Simulation summary

Na2LiCdCl5 (Cmc21)
functional: r²SCAN shifted to the HSE06 gap
index of refraction for a-polarized light (589 nm): 1.71
refractive index for 589 nm light polarised parallel to the b-axis: 1.72
real part of the refractive index for E ∥ c at 589 nm: 1.70